{"formula": "Bi₄O₄Se₃", "sg": "Amm2, No. 38", "case": "In substitutional on Bi", "xc": "the study of a defect (r2SCAN, along one configuration coordinate)", "full width at half maximum of the defect emission at room temperature [eV]": 0.46, "Huang–Rhys parameter S of the defect center": 20.7}